Calculated properties

When Pt5 V1 (P4/mmm) is calculated with LDA, the electronic DOS in a window of about ±0.2 eV centered on the Fermi energy is 1.156 states/eV per atom.
When Ag2 Ca1 Si2 (I4/mmm) is calculated with HSE06, the electronic DOS in a window of about ±0.2 eV centered on the Fermi energy is 0.243 states/eV per atom.